r²SCAN+rVV10 gives VW3Se8 (P-6m2) a formation enthalpy of -0.67 eV/atom.